Q: What does rev-vdW-DF2 give for a pseudomorphic Ta overlayer on Ti(0001) (remark: the same calculation in r2SCAN+rVV10 missed its lab check on wetting; the slab's magnetism may be an artefact; a layer relaxed to another structure in this method)?
A: The per-atom energy of added monolayer 3 with the unstrained bulk metal as zero is 0.12 eV.

Task: estimate the PBEsol result for pseudomorphic Nb/c-TaN(100) with a clean substrate surface (remark: the same calculation in r2SCAN+rVV10 missed its lab check on wetting; a layer relaxed to another structure in this method; a soft, vacancy-free slab, unlike the real crystal; the slab's layers can slide, which moves energies by 0.2 eV).
Answer: per-atom energy of added monolayer 3 with the unstrained bulk metal as zero -0.09 eV

Q: What does rev-vdW-DF2 give for a pseudomorphic Ru overlayer on Ag(110) (remark: the same calculation in r2SCAN+rVV10 missed its lab check on wetting; two layers have merged into one denser, buckled layer)?
A: The per-atom energy of added monolayer 3 with the unstrained bulk metal as zero is 0.32 eV.

Task: estimate the r2SCAN+rVV10 result for a pseudomorphic Ir overlayer on Al(110) (remark: this method missed its lab check on wetting; the first layer mixes with or tears the substrate; a form with a torn or sheared substrate is lower).
Answer: per-atom energy of added monolayer 3 with the unstrained bulk metal as zero -0.17 eV and energy to add 2 monolayers together from the unstrained bulk metal, per cell with one atom in each 0.40 eV

Task: estimate the rev-vdW-DF2 result for a pseudomorphic Ti overlayer on Zr(0001) (remark: the same calculation in r2SCAN+rVV10 missed its lab check on wetting; a layer relaxed to another structure in this method).
Answer: per-atom energy of added monolayer 3 with the unstrained bulk metal as zero 0.18 eV

Q: What does PBEsol give for pseudomorphic Pb on Nb(100) (remark: the same calculation in r2SCAN+rVV10 missed its lab check on wetting; a layer relaxed to another structure in this method)?
A: The per-atom energy of added monolayer 3 with the unstrained bulk metal as zero is 0.06 eV.

Task: estimate the PBEsol result for a pseudomorphic Os overlayer on Au(110) (remark: the same calculation in r2SCAN+rVV10 missed its lab check on wetting; two layers have merged into one denser, buckled layer).
Answer: per-atom energy of added monolayer 3 with the unstrained bulk metal as zero 0.59 eV

Task: estimate the r2SCAN+rVV10 result for a coherent epitaxial V layer on an fcc Co(100) substrate (remark: this method missed its lab check on wetting).
Answer: per-atom energy of added monolayer 3 with the unstrained bulk metal as zero 0.13 eV

Q: What does RPBE give for pseudomorphic Pb on W(100) (remark: the same calculation in r2SCAN+rVV10 missed its lab check on wetting; a layer relaxed to another structure in this method)?
A: The per-atom energy of added monolayer 3 with the unstrained bulk metal as zero is 0.17 eV and the burial energy per atom of the first monolayer, below the substrate's top layer is 4.37 eV.

Q: What does PBEsol give for a pseudomorphic Cu overlayer on Al(110) (remark: the same calculation in r2SCAN+rVV10 missed its lab check on wetting; two layers have merged into one denser, buckled layer)?
A: The per-atom energy of added monolayer 3 with the unstrained bulk metal as zero is -0.15 eV.

Q: What does rev-vdW-DF2 give for a pseudomorphic Ti overlayer on Mo(110) (remark: the same calculation in r2SCAN+rVV10 missed its lab check on wetting; a layer relaxed to another structure in this method)?
A: The per-atom energy of added monolayer 3 with the unstrained bulk metal as zero is 0.07 eV.

Q: What does r2SCAN+rVV10 give for a pseudomorphic Ti overlayer on V(100) (remark: this method missed its lab check on wetting; the program warned about an electronic state; the slab's magnetism may be an artefact)?
A: The per-atom energy of added monolayer 3 with the unstrained bulk metal as zero is 0.07 eV.

Task: estimate the r2SCAN+rVV10 result for pseudomorphic Cu on Pt(110) (remark: this method missed its lab check on wetting; the program warned about an electronic state; the slab's magnetism may be an artefact; two layers have merged into one denser, buckled layer).
Answer: per-atom energy of added monolayer 3 with the unstrained bulk metal as zero -0.11 eV

Task: estimate the rev-vdW-DF2 result for a coherently strained Pb film on bare ZrN(100) (remark: the same calculation in r2SCAN+rVV10 missed its lab check on wetting; the program warned about an electronic state; a layer relaxed to another structure in this method).
Answer: per-atom energy of added monolayer 3 with the unstrained bulk metal as zero 0.07 eV

Task: estimate the RPBE result for pseudomorphic Al/c-TaN(100) with a clean substrate surface (remark: the same calculation in r2SCAN+rVV10 missed its lab check on wetting; a layer relaxed to another structure in this method; includes a change of the substrate itself; a form with a torn or sheared substrate is lower; a soft, vacancy-free slab, unlike the real crystal; the slab's layers can slide, which moves energies by 0.2 eV).
Answer: per-atom energy of added monolayer 3 with the unstrained bulk metal as zero 0.05 eV

Task: estimate the rev-vdW-DF2 result for pseudomorphic Mg/c-TaN(100) with a clean substrate surface (remark: the same calculation in r2SCAN+rVV10 missed its lab check on wetting; a soft, vacancy-free slab, unlike the real crystal; the slab's layers can slide, which moves energies by 0.2 eV).
Answer: per-atom energy of added monolayer 3 with the unstrained bulk metal as zero 0.01 eV

Task: estimate the PBEsol result for pseudomorphic Ru/c-TaN(100) with a clean substrate surface (remark: the same calculation in r2SCAN+rVV10 missed its lab check on wetting; a layer relaxed to another structure in this method; includes a change of the substrate itself; a form with a torn or sheared substrate is lower; a soft, vacancy-free slab, unlike the real crystal; the slab's layers can slide, which moves energies by 0.2 eV).
Answer: per-atom energy of added monolayer 3 with the unstrained bulk metal as zero 0.13 eV

Task: estimate the RPBE result for a pseudomorphic Os overlayer on Cu(110) (remark: the same calculation in r2SCAN+rVV10 missed its lab check on wetting).
Answer: per-atom energy of added monolayer 3 with the unstrained bulk metal as zero 0.80 eV

Task: estimate the PBEsol result for pseudomorphic Cu on bare cubic TaN(100) (remark: the same calculation in r2SCAN+rVV10 missed its lab check on wetting; a form with a torn or sheared substrate is lower; includes a change of the substrate itself; a soft, vacancy-free slab, unlike the real crystal; the slab's layers can slide, which moves energies by 0.2 eV).
Answer: per-atom energy of added monolayer 3 with the unstrained bulk metal as zero 0.25 eV

Task: estimate the r2SCAN+rVV10 result for pseudomorphic Mo on Pd(110) (remark: this method missed its lab check on wetting; the slab's magnetism may be an artefact).
Answer: per-atom energy of added monolayer 3 with the unstrained bulk metal as zero 0.44 eV

Q: What does PBEsol give for a pseudomorphic Al overlayer on Au(110) (remark: the same calculation in r2SCAN+rVV10 missed its lab check on wetting)?
A: The per-atom energy of added monolayer 3 with the unstrained bulk metal as zero is -0.16 eV and the energy to add 2 monolayers together from the unstrained bulk metal, per cell with one atom in each is -0.69 eV.

Q: What does PBEsol give for pseudomorphic Fe on bare TiN(111), ending in Ti (remark: the same calculation in r2SCAN+rVV10 missed its lab check on wetting; the slab's magnetism may be an artefact)?
A: The per-atom energy of added monolayer 3 with the unstrained bulk metal as zero is 0.67 eV.

Q: What does r2SCAN+rVV10 give for pseudomorphic Re/c-TaN(100) with a clean substrate surface (remark: this method missed its lab check on wetting; includes a change of the substrate itself; a form with a torn or sheared substrate is lower; a soft, vacancy-free slab, unlike the real crystal; the slab's layers can slide, which moves energies by 0.2 eV)?
A: The per-atom energy of added monolayer 3 with the unstrained bulk metal as zero is 0.01 eV.

Task: estimate the rev-vdW-DF2 result for a pseudomorphic Ir overlayer on Au(110) (remark: the same calculation in r2SCAN+rVV10 missed its lab check on wetting; two layers have merged into one denser, buckled layer).
Answer: per-atom energy of added monolayer 3 with the unstrained bulk metal as zero 0.51 eV